{"formula": "amorphous As2Se3", "case": "reaction As-Se + NH3 → As-NH2 + H-Se of one molecule with one As-Se bond, at one 2.5 Å bond picked as typical, with the attacked As bonded to 3 Se, and the leaving Se to 2 As at an angle of 88° to the bond, in the product", "xc": "r2SCAN+rVV10", "remark": "a learned potential made the glass; the attacked bond doesn't fully break", "separation between the As under attack and the departing Se [Å]": 2.89, "As···N separation of the attacked centre and the guest molecule's N [Å]": 1.84, "r(N_mol···H_transferred) [Å]": 2.89, "distance d(Se–H) between the leaving and transferred atoms [Å]": 1.50}